Relaxed structures from a DFT study of Ge on In's site at the P core of the perfect 60° dislocation in InP (F-43m)

They can include metastable forms and reference structures, such as a clean host or a free molecule. Learned potentials proposed many of the starting structures, and made any amorphous part.

The defect in the dipole's cell (GeIn287P288, net moment 1 μB), relaxed in r2SCAN:
576
Lattice="19.6787 -20.5315 -0.9592 23.5939 20.5315 0.4259 0 0 16.707" pbc="T T T"
P 23.933 -3.852 -0.059
In 19.05 -2.976 -0.063
In 26.343 -2.992 -0.054
P 16.706 -3.878 0.045
P 21.713 -7.26 0.126
P 29.091 -7.191 0.139
In 24.119 -6.414 0.093
P 31.575 -3.567 0.093
P 21.53 -17.54 0.205
In 23.993 -16.675 0.191
P 24.149 -14.105 0.218
In 26.598 -13.28 0.217
P 26.649 -10.687 0.188
In 21.782 -9.822 0.201
In 29.08 -9.806 0.217
In 16.906 -6.417 0.21
In 31.517 -6.224 0.193
P 11.377 -0.607 0.155
In 16.814 -16.678 0.271
P 16.953 -14.124 0.339
In 19.35 -13.242 0.264
P 19.381 -10.686 0.263
In 14.624 -9.843 0.4
P 14.548 -7.313 0.411
In 12.035 -3.061 0.426
In 34.203 -2.889 0.411
P 12.244 -10.703 0.538
In 9.812 -6.579 0.635
P 42.156 -0.468 0.579
In 37.478 0.442 0.617
P 35.006 -0.413 0.697
P 7.407 -7.328 0.765
P 9.765 -4.083 0.777
P 38.006 2.963 0.771
In 5.356 -2.94 0.922
In 33.454 4.068 0.943
In 35.861 7.312 0.892
P 33.445 6.574 1.003
P 6.077 -0.463 1.128
In 8.619 0.396 1.115
In 1.346 0.457 1.091
P 31.096 3.184 1.07
In 31.019 10.689 1.106
P 9.234 2.907 1.188
In 28.664 7.352 1.176
P 28.622 9.875 1.208
In 11.811 3.617 1.28
P 11.782 6.261 1.257
P 26.316 6.42 1.304
In 14.196 7.214 1.32
P 14.211 9.83 1.257
P 21.488 9.812 1.342
In 16.647 10.675 1.325
In 23.885 10.69 1.306
P 23.948 13.246 1.345
P 16.724 13.259 1.328
In 26.342 14.148 1.295
In 26.451 3.876 1.357
P 19.121 6.39 1.383
In 21.524 7.25 1.37
In 19.17 14.095 1.368
P 19.398 16.658 1.436
P 26.541 16.696 1.391
In 21.856 17.548 1.439
P 14.915 -0.545 1.486
P 16.867 2.959 1.45
P 24.111 2.956 1.469
In 19.273 3.824 1.476
In 17.263 0.408 1.634
P 22.161 -0.467 1.725
P 29.324 -0.419 1.715
In 24.525 0.424 1.712
P 20.278 -3.852 2.045
In 22.661 -2.994 2.004
In 31.426 0.86 2.026
P 27.679 -3.806 2.07
In 15.485 -3.003 2.109
In 30.119 -2.895 2.119
P 25.376 -7.254 2.191
In 20.488 -6.404 2.209
In 27.797 -6.384 2.209
P 17.945 -17.569 2.348
In 20.368 -16.666 2.3
P 20.531 -14.106 2.344
In 22.951 -13.243 2.308
P 22.996 -10.675 2.289
P 30.28 -10.723 2.319
In 25.419 -9.831 2.27
P 18.107 -7.274 2.299
P 32.73 -7.16 2.305
In 15.809 -13.23 2.439
In 18.191 -9.822 2.356
P 15.808 -10.691 2.477
In 13.352 -6.464 2.506
In 35.201 -6.387 2.454
P 13.195 -3.941 2.501
P 35.39 -3.807 2.506
In 11.046 -9.887 2.638
In 37.909 -2.988 2.569
P 11.002 -7.377 2.706
P 38.574 -0.483 2.696
In 41.031 0.432 2.673
In 34.052 0.683 2.826
In 6.279 -6.443 2.873
In 8.756 -3.162 2.92
In 36.954 3.929 2.873
P 6.361 -3.91 2.999
P 34.562 3.165 3.009
P 37.014 6.456 2.966
In 32.263 7.38 3.107
P 2.465 -0.433 3.184
In 4.943 0.45 3.208
P 5.492 2.984 3.245
In 29.921 4.049 3.171
P 32.22 9.891 3.178
P 9.504 -0.719 3.271
In 8 3.79 3.273
P 8.113 6.376 3.28
P 29.873 6.557 3.25
In 10.575 7.187 3.332
In 13.006 10.746 3.331
In 27.445 10.724 3.308
P 13.144 2.85 3.397
P 15.457 6.374 3.426
In 25.117 7.279 3.396
P 17.864 9.812 3.419
P 25.069 9.828 3.388
In 20.284 10.667 3.431
P 27.477 13.261 3.372
In 22.779 14.113 3.441
In 13.559 0.271 3.458
P 27.651 3.01 3.451
In 15.561 3.787 3.504
In 22.9 3.838 3.546
P 22.739 6.393 3.461
In 17.879 7.235 3.462
P 20.362 13.233 3.452
P 23.008 16.669 3.518
In 25.432 17.587 3.491
P 20.521 2.964 3.583
P 18.537 -0.458 3.768
P 25.76 -0.474 3.835
In 20.912 0.42 3.778
In 28.078 0.498 3.765
P 23.933 -3.854 4.117
In 19.042 -2.976 4.111
In 26.343 -2.992 4.122
P 16.697 -3.876 4.218
P 21.713 -7.262 4.302
P 29.091 -7.191 4.315
In 24.12 -6.416 4.269
P 31.574 -3.567 4.27
P 21.526 -17.537 4.385
In 16.817 -16.679 4.446
In 23.986 -16.667 4.376
P 24.146 -14.099 4.4
In 26.591 -13.265 4.406
In 19.353 -13.244 4.439
P 19.382 -10.687 4.439
P 26.647 -10.677 4.369
In 21.784 -9.824 4.377
In 29.08 -9.806 4.394
In 16.901 -6.415 4.386
In 31.517 -6.225 4.37
P 11.402 -0.627 4.4
P 16.956 -14.124 4.514
In 14.62 -9.836 4.574
P 14.541 -7.305 4.584
In 12.049 -3.078 4.625
In 34.201 -2.89 4.586
P 12.238 -10.692 4.713
In 9.819 -6.601 4.822
P 42.15 -0.466 4.758
In 37.479 0.441 4.791
P 7.408 -7.33 4.943
P 35.005 -0.414 4.872
P 38.009 2.962 4.946
P 9.787 -4.112 4.983
In 5.35 -2.935 5.108
In 33.454 4.07 5.119
In 35.859 7.321 5.068
P 31.097 3.186 5.247
P 33.446 6.576 5.179
P 6.047 -0.453 5.316
In 1.334 0.461 5.276
In 31.017 10.687 5.283
In 8.58 0.39 5.352
P 9.222 2.901 5.373
P 11.779 6.259 5.435
In 28.664 7.353 5.352
P 14.21 9.828 5.434
P 28.621 9.876 5.384
In 11.799 3.614 5.462
In 26.452 3.876 5.534
P 26.316 6.421 5.48
In 14.193 7.212 5.498
In 21.522 7.25 5.546
P 21.487 9.811 5.518
In 16.647 10.674 5.502
In 23.885 10.691 5.483
P 23.948 13.247 5.522
P 16.725 13.258 5.504
In 19.172 14.095 5.543
In 26.342 14.149 5.474
P 16.86 2.957 5.624
P 24.112 2.956 5.646
P 19.119 6.389 5.559
P 19.401 16.658 5.611
P 26.538 16.697 5.571
In 21.861 17.547 5.613
P 14.909 -0.547 5.667
In 19.267 3.823 5.65
In 17.257 0.406 5.814
P 22.159 -0.467 5.902
P 29.324 -0.418 5.891
In 24.524 0.423 5.889
P 20.276 -3.852 6.219
P 27.679 -3.805 6.247
In 22.66 -2.994 6.178
In 31.426 0.861 6.201
In 15.489 -3.001 6.292
In 30.119 -2.894 6.296
P 25.376 -7.253 6.37
In 20.487 -6.404 6.383
In 27.797 -6.384 6.386
P 17.944 -17.57 6.526
In 20.367 -16.665 6.482
P 20.531 -14.105 6.523
In 22.95 -13.242 6.492
P 22.996 -10.675 6.468
P 30.279 -10.724 6.496
In 18.191 -9.822 6.53
In 25.419 -9.83 6.454
P 18.106 -7.274 6.473
P 32.729 -7.161 6.482
In 15.81 -13.23 6.612
P 15.807 -10.691 6.649
In 35.201 -6.387 6.629
In 13.354 -6.468 6.69
P 13.205 -3.947 6.699
P 35.389 -3.808 6.681
In 37.906 -2.989 6.742
In 11.046 -9.887 6.823
P 11.002 -7.377 6.902
P 38.57 -0.483 6.873
In 41.026 0.432 6.852
In 6.281 -6.442 7.049
In 34.053 0.683 7.003
In 36.955 3.928 7.047
In 8.765 -3.162 7.108
P 37.015 6.455 7.138
P 6.368 -3.909 7.176
P 34.563 3.165 7.184
In 29.921 4.05 7.347
In 32.264 7.379 7.283
P 2.452 -0.432 7.367
In 4.925 0.457 7.399
P 5.487 2.987 7.427
P 29.873 6.558 7.426
P 32.221 9.89 7.355
P 9.5 -0.717 7.5
In 7.996 3.791 7.459
P 8.111 6.376 7.462
In 10.573 7.187 7.511
In 13.005 10.745 7.508
In 27.446 10.724 7.485
P 27.478 13.261 7.549
In 13.547 0.266 7.639
P 13.14 2.847 7.573
P 27.651 3.01 7.628
P 15.455 6.372 7.603
P 22.739 6.393 7.637
In 17.878 7.234 7.639
In 25.117 7.279 7.572
P 17.863 9.811 7.596
P 25.069 9.828 7.565
In 20.283 10.666 7.608
P 20.361 13.232 7.629
In 22.777 14.112 7.618
In 15.557 3.785 7.681
In 22.9 3.838 7.721
P 23.004 16.669 7.695
In 25.426 17.587 7.67
P 20.521 2.964 7.756
P 18.535 -0.458 7.946
In 28.078 0.498 7.941
P 25.761 -0.474 8.011
In 20.911 0.421 7.955
P 23.932 -3.852 8.293
In 19.048 -2.976 8.288
In 26.343 -2.992 8.298
In 24.118 -6.414 8.445
P 16.704 -3.877 8.397
P 31.575 -3.566 8.446
P 21.712 -7.26 8.478
P 29.091 -7.191 8.492
In 31.517 -6.224 8.546
P 21.526 -17.539 8.566
In 16.815 -16.679 8.623
In 23.988 -16.672 8.565
P 24.146 -14.103 8.582
In 26.595 -13.278 8.595
In 19.351 -13.243 8.616
P 19.381 -10.686 8.615
P 26.649 -10.685 8.55
In 21.781 -9.822 8.554
In 29.079 -9.805 8.572
In 16.905 -6.416 8.563
P 11.402 -0.619 8.625
P 16.953 -14.124 8.69
In 14.625 -9.842 8.751
P 14.547 -7.312 8.762
In 12.048 -3.074 8.815
In 34.203 -2.889 8.763
P 12.245 -10.705 8.888
P 42.143 -0.469 8.936
In 9.814 -6.579 9.012
P 35.006 -0.413 9.049
In 37.479 0.441 8.968
P 7.41 -7.33 9.118
P 38.007 2.963 9.122
P 9.777 -4.084 9.195
In 35.861 7.31 9.243
In 5.351 -2.942 9.285
In 33.454 4.067 9.295
P 31.096 3.184 9.422
P 33.446 6.573 9.355
P 6.04 -0.457 9.496
In 1.326 0.461 9.46
In 28.664 7.352 9.528
In 31.02 10.687 9.459
In 8.565 0.393 9.577
P 9.223 2.899 9.556
In 11.803 3.613 9.64
P 11.778 6.258 9.612
P 14.209 9.827 9.611
P 28.623 9.875 9.56
In 26.451 3.876 9.71
P 19.12 6.388 9.735
P 26.316 6.42 9.656
In 14.193 7.211 9.676
In 21.523 7.249 9.722
P 21.487 9.811 9.695
In 16.645 10.673 9.678
In 23.884 10.69 9.66
P 23.947 13.246 9.699
P 16.722 13.257 9.68
In 19.168 14.093 9.719
In 26.341 14.147 9.651
P 26.537 16.696 9.747
P 16.865 2.956 9.797
P 24.111 2.957 9.822
In 19.27 3.822 9.825
P 19.393 16.657 9.787
In 21.85 17.546 9.788
P 14.905 -0.549 9.85
In 17.254 0.405 9.992
P 22.161 -0.467 10.077
P 29.324 -0.419 10.068
In 24.525 0.424 10.064
P 20.28 -3.852 10.396
P 27.679 -3.805 10.423
In 22.662 -2.993 10.356
In 31.426 0.859 10.379
P 25.375 -7.251 10.546
In 15.498 -3 10.47
In 30.119 -2.895 10.472
P 22.994 -10.673 10.644
In 25.417 -9.827 10.628
In 20.488 -6.404 10.561
In 27.797 -6.384 10.563
P 17.941 -17.569 10.703
In 20.363 -16.664 10.659
P 20.528 -14.104 10.7
In 22.947 -13.24 10.668
P 30.279 -10.724 10.672
In 18.192 -9.823 10.708
P 18.109 -7.275 10.65
P 32.729 -7.159 10.658
In 15.809 -13.232 10.79
P 15.808 -10.694 10.828
In 35.201 -6.386 10.807
In 13.36 -6.477 10.867
P 13.218 -3.955 10.873
P 35.389 -3.807 10.859
In 37.907 -2.988 10.921
In 11.05 -9.904 10.992
In 41.024 0.432 11.032
P 11.013 -7.396 11.065
P 38.569 -0.482 11.051
In 6.281 -6.448 11.224
In 34.053 0.682 11.179
In 36.954 3.926 11.225
In 8.736 -3.128 11.324
P 37.015 6.453 11.317
P 6.352 -3.917 11.359
P 34.562 3.165 11.362
P 2.45 -0.438 11.546
In 29.921 4.048 11.523
In 32.263 7.376 11.46
P 32.221 9.887 11.532
In 4.927 0.437 11.589
P 5.493 2.97 11.61
P 8.118 6.351 11.649
P 29.872 6.556 11.603
P 13.155 2.859 11.748
In 8.014 3.755 11.663
In 10.575 7.186 11.69
In 25.116 7.276 11.748
P 25.068 9.825 11.741
In 13.006 10.747 11.684
In 27.445 10.72 11.66
P 27.477 13.256 11.725
P 9.485 -0.651 11.806
In 13.546 0.286 11.817
P 27.65 3.009 11.804
P 15.459 6.374 11.78
P 22.738 6.392 11.814
In 17.881 7.235 11.814
P 17.863 9.812 11.772
In 20.282 10.666 11.784
P 20.357 13.231 11.805
In 22.773 14.11 11.793
In 25.413 17.584 11.842
P 20.52 2.964 11.933
In 15.571 3.788 11.855
In 22.899 3.837 11.898
P 22.993 16.667 11.868
P 18.541 -0.459 12.119
In 20.914 0.421 12.131
In 28.078 0.498 12.118
P 25.761 -0.474 12.188
P 23.933 -3.852 12.47
In 19.051 -2.976 12.466
In 26.343 -2.992 12.476
In 24.119 -6.413 12.623
P 16.709 -3.88 12.574
P 31.574 -3.567 12.624
P 21.524 -17.538 12.741
In 23.986 -16.67 12.734
P 26.647 -10.68 12.723
In 21.781 -9.821 12.731
In 29.08 -9.806 12.748
P 21.712 -7.26 12.656
P 29.09 -7.191 12.669
In 16.908 -6.418 12.74
In 31.517 -6.224 12.723
In 16.814 -16.679 12.801
P 24.145 -14.101 12.754
In 26.593 -13.27 12.761
In 19.349 -13.242 12.794
P 19.381 -10.686 12.793
P 11.419 -0.619 12.839
P 16.953 -14.124 12.868
In 14.624 -9.846 12.929
P 14.551 -7.316 12.941
In 34.202 -2.889 12.941
In 12.057 -3.085 12.981
P 12.243 -10.703 13.067
P 42.146 -0.466 13.115
In 37.477 0.441 13.147
In 9.82 -6.62 13.17
P 35.004 -0.413 13.227
P 7.406 -7.335 13.296
P 9.803 -4.13 13.333
P 38.006 2.962 13.301
In 5.274 -2.964 13.448
In 35.86 7.311 13.422
In 33.454 4.068 13.473
P 33.445 6.574 13.533
P 6.089 -0.523 13.643
In 1.329 0.46 13.638
P 31.096 3.184 13.6
In 31.017 10.682 13.636
Ge 8.5 0.394 13.718
P 9.275 2.784 13.721
In 28.663 7.35 13.705
P 28.62 9.873 13.737
In 11.817 3.63 13.816
P 11.794 6.275 13.787
P 26.315 6.419 13.833
P 14.216 9.839 13.787
In 23.877 10.678 13.837
In 26.321 14.119 13.825
In 26.451 3.875 13.887
P 19.118 6.386 13.913
In 14.203 7.226 13.852
In 21.52 7.244 13.9
P 21.48 9.805 13.872
In 16.651 10.68 13.855
P 23.93 13.231 13.875
P 16.726 13.263 13.858
In 19.172 14.097 13.897
P 26.484 16.66 13.921
P 14.917 -0.553 14.015
P 16.863 2.956 13.978
P 24.111 2.956 13.999
In 19.269 3.821 14.004
P 19.398 16.66 13.965
In 21.857 17.548 13.969
P 29.324 -0.419 14.245
In 17.262 0.404 14.165
In 24.526 0.423 14.242
P 22.162 -0.467 14.254
In 22.663 -2.993 14.534
P 20.28 -3.852 14.575
P 27.679 -3.805 14.6
In 15.499 -3.004 14.644
In 30.119 -2.895 14.65
In 31.425 0.86 14.557
P 25.376 -7.251 14.723
In 20.489 -6.403 14.738
In 27.797 -6.384 14.74
In 20.363 -16.663 14.834
In 22.947 -13.24 14.842
P 22.995 -10.673 14.821
P 30.28 -10.724 14.849
In 25.417 -9.827 14.804
P 18.109 -7.275 14.829
P 32.729 -7.159 14.836
P 17.942 -17.569 14.88
P 20.528 -14.104 14.876
In 18.191 -9.823 14.886
In 15.809 -13.232 14.968
P 15.808 -10.694 15.006
In 13.359 -6.478 15.042
In 35.201 -6.386 14.984
P 13.218 -3.957 15.047
P 35.39 -3.807 15.037
In 37.908 -2.988 15.099
In 11.048 -9.899 15.174
P 11.009 -7.39 15.247
P 38.57 -0.482 15.229
In 41.025 0.432 15.21
In 6.278 -6.445 15.402
In 8.735 -3.145 15.407
In 34.052 0.682 15.358
In 36.954 3.926 15.403
P 6.346 -3.912 15.509
P 34.562 3.165 15.539
P 37.015 6.454 15.495
In 32.263 7.377 15.637
P 9.492 -0.679 15.678
P 2.482 -0.44 15.707
In 4.973 0.432 15.723
In 29.921 4.049 15.701
P 32.22 9.888 15.709
P 5.502 2.97 15.769
In 8.02 3.753 15.774
P 8.122 6.349 15.799
P 29.872 6.556 15.78
In 27.445 10.72 15.839
P 13.161 2.854 15.927
In 10.577 7.186 15.86
In 25.116 7.276 15.926
P 17.864 9.814 15.949
P 25.068 9.825 15.919
In 13.006 10.747 15.861
P 27.475 13.255 15.901
In 13.575 0.279 15.989
P 27.65 3.009 15.981
In 15.57 3.792 16.038
P 15.462 6.377 15.956
P 22.738 6.392 15.991
In 17.882 7.237 15.993
In 20.284 10.667 15.962
P 20.359 13.233 15.983
In 22.775 14.111 15.973
In 25.42 17.585 16.026
P 20.521 2.964 16.111
In 22.9 3.837 16.076
P 22.999 16.668 16.051
P 18.541 -0.458 16.297
In 20.915 0.421 16.308
In 28.078 0.498 16.295
P 25.761 -0.474 16.365
